{"formula": "Si(100)-2×1 fully terminated by H–Si–Si–H dimers", "case": "reaction Si-H* + Ti(OMe)4 → Si-Ti(OMe)3* + MeOH (ligand exchange on a hydrogen-ended surface), 1.18 nm² cell", "xc": "r2SCAN+rVV10", "length of the new Ti-Si bond in the product [Å]": 2.58}
{"formula": "adsorbate-free wurtzite-type ZnO(10-10)", "case": "surface O atom (bonded to H and 3 Zn; donating an H bond to S; 0.1 Å below the adsorbate-free surface's top heavy atom) beside reacted EtSH (split into C2H5S (on Zn) and H (on O)), coverage 0.75 per nm²", "xc": "HSE06 ΔSCF on r2SCAN+rVV10 geometries", "remark": "its lab check passed, but had no case like this; other products may be lower", "core-level O 1s binding energy (from the vacuum level of the adsorbate-free surface, calibrated to one measured line) [eV]": 536.87, "core-level O 1s binding-energy shift (relative to the substrate's own line) [eV]": 1.49}
{"formula": "Al8SbAs7", "sg": "F-43m", "case": "interstitial N, an ordered alloy", "xc": "DD-RSH-CAM", "remark": "a lower state may be missing; this method missed its lab check", "highest stable charge [e]": 1, "lowest stable charge [e]": -3}
{"formula": "the gas-phase oxygen transfer CuI + N2O → CuOI + N2", "xc": "ωB97M-V//ωB97X-D3(BJ)", "remark": "this method missed its lab check on activation energies; a far lower saddle may exist", "transition-state enthalpy at 298 K (relative to the separated reactants, triplet path, step 2 of 2) [kJ/mol]": 150.3}